According to LDA, monoclinic NaCaPd₂Si (sodium calcium palladium silicide) (C2) has an average volume per atom of 19.5 Å3/atom.